Simulation summary

SiO₂/Si₃N₄ interface, Si atom (bonded to 3 N at 1.80 to 2.12 Å; 3.4 Å from the defect's centre; 6.3 Å into the amorphous Si3N4 from the other interface) at an N vacancy (charge -2; spin moment 1 μB; 4.6 Å into the amorphous Si3N4 from the interface) in a stack by r2SCAN ΔSCF on HSE06 geometries (remark: atoms' shifts narrowly missed their lab check; one small model of the interface; the mean of any spin-split line; atoms move off their sites; the frozen core made Si's shifts 12% too large in test molecules) → Si 2p core-level shift with respect to the mean binding energy in the interior of a-Si₃N₄ without the defect -2.60 eV
H interstitial near the HfO₂–Ge(001) interface, 0.5 Å into the Ge from interface 2, the lower (001) face of Ge against HfO2, bonded to 1 O at charge +1, bonded to 1 O at charge -1 by HSE06 (remark: one site in one model; one charge is only metastable; its depth differs with its charge; this method missed its lab check) → +1/0 trap level above the germanium valence band edge 3.23 eV, E_CBM(Ge) − ε(+1/0) -2.57 eV, +1/0 trap level above the valence band edge of amorphous HfO₂ 5.03 eV, thermodynamic transition level (+1/0), energy below the conduction band minimum of amorphous HfO₂ 0.53 eV
HfB₂ (P6/mmm), Cl interstitial defect (Clᵢ), lowest-energy site, Cl coordinated by 2 B, Cl from HCl with H₂ released by r2SCAN (remark: not checked against measurements) → E_sol (no ZPE) 13.30 eV, zero-point-corrected energy of solution ΔE_sol 13.35 eV
an extra Co atom in amorphous Nb2O5, mean over cells' lowest sites by PBEsol on r2SCAN geometries (remark: not checked against measurements; a learned potential made the glass; an electronic state is unsure) → trap level Et − Ev (2+/+) 2.19 eV
amorphous indium gallium oxide with an atomic In:Ga ratio of 3:1, O atom (bonded to 3 In at 2.08 to 2.16 Å), melt-quench model no. 7, without defects by HSE06 on r2SCAN geometries (remark: such values missed their lab check; a learned potential made the glass) → C_Q (e²qQ/h) of ¹⁷O 4.90 MHz
Hf-doped layered hexagonal AlN with charge-compensating cation vacancies (Hf on 6.25%, vacancies on 2.08% of cation sites), layers held flat, lattice-matched in plane to wurtzite (0001), biaxially strained by -2%, one SQS supercell (Al₄₄Hf₃N₄₈) by r2SCAN+rVV10 → Bader charge of Al (average) 2.52 e, Bader charge of Hf (average) 2.33 e, Bader charge of N (average) -2.46 e
MoC (P-6m2), Si on C's site by r2SCAN → partial charge on silicon from Bader analysis 0.26 e, Si site moment, m(Si) 0 Bohr magnetons, relaxation volume 9.8 Å^3, shortest silicon-molybdenum distance 2.31 angstrom, shortest silicon-carbon distance 2.82 angstrom
the aqueous cleavage of the In-O bond of In(OH)2(H2O)-OSn(OH)3 (a cluster model of an oxide of In, Ga, Zn or Sn, such as IGZO or ITO) by HF, 3 further explicit waters, etchant at 1 mol/L, a path on which the metal first binds the new group by LC-ωPBE-D3(BJ)/SMD//B3LYP-D4 (remark: this method missed its lab check; the change with temperature is unreliable; the metal has fewer neighbors than in many solids, so may react far more easily than its film; the metal may hold too few waters; ωB97M-V's barriers on metals are below measured ones; forms with a further bridge, which can be much lower, were left out) → decadic logarithm of the Eyring–Polanyi rate per bond in s⁻¹ at 80 °C with etchant at 1 mol dm⁻³ 6.2
Al₃Nb (I4/mmm), La in solid solution, element-rich limits at μi = μi(pure element) or where a vacancy formation energy reaches zero, other compounds neglected by RPBE on r2SCAN geometries (remark: the same calculation in r2SCAN missed its lab check) → equilibrium activation energy for diffusion by the Al vacancy mechanism, relative to its most stable site (Nb-rich limit) 2.92 eV, activation energy for Al-vacancy-mediated diffusion at equilibrium under Al-rich conditions, referenced to the most stable site 5.49 eV
BAs (F4̄3m), compressive loading in the [110] direction, uniaxial stress state by r2SCAN → d(B–As) of the most stretched bond at compressive strain εc = 20% 2.040 angstrom, d(B–As) of the most stretched bond at compressive strain εc = 22% 2.068 angstrom
amorphous In-Zn oxide (In:Zn = 1:3), O atom (neighbours Zn at 1.94 Å (which has 4 O), Zn at 2.00 Å (3 O), Zn at 2.00 Å (4 O), Zn at 2.13 Å (4 O); 2.59 Å from the defect) at an O vacancy (charge 0; the missing O was bonded to 4 Zn; nearest metals Zn at 1.6 Å, Zn at 1.8 Å, Zn at 1.9 Å, Zn at 2.1 Å and Zn at 3.5 Å), 1 eV broadening, energy scale calibrated to ZnO's measured peak by r2SCAN with a full core hole (remark: such values missed their lab check; a learned potential made the glass) → X-ray absorption onset E_onset at the O K edge (0.25 Mb criterion) 531.65 eV, O K-edge absorption centroid position in the 528–548 eV window 538.50 eV, O K-edge XANES peak energy (peak 1 of 2) 534.8 eV, absorption peak position E_peak at the O K edge (peak 2 of 2) 542.5 eV
AlN, H–Ca complex (Hᵢ–Ca_{Al}), lowest formation energy configuration for each q by HSE06 (remark: the pair may not be bound; not checked against measurements) → change in defect formation energy at -1.5% volumetric strain under hydrostatic deformation, charge state -2, Fermi level at the VBM 329 meV, change in defect formation energy at +1.5% volumetric strain under hydrostatic deformation, charge state -2, Fermi level at the VBM -325 meV, strain-induced shift in formation energy under -2% in-plane biaxial strain on (001), q = -2, EF = E_VBM 1036 meV, strain-induced shift in formation energy under +2% in-plane biaxial strain on (001), q = -2, EF = E_VBM -1099 meV, ΔE_form (-1% strain, uniaxial stress ∥ [100], q = -2, EF at VBM, most stable orientation) 191 meV, ΔE_form (+1% strain, uniaxial stress ∥ [100], q = -2, EF at VBM, most stable orientation) -208 meV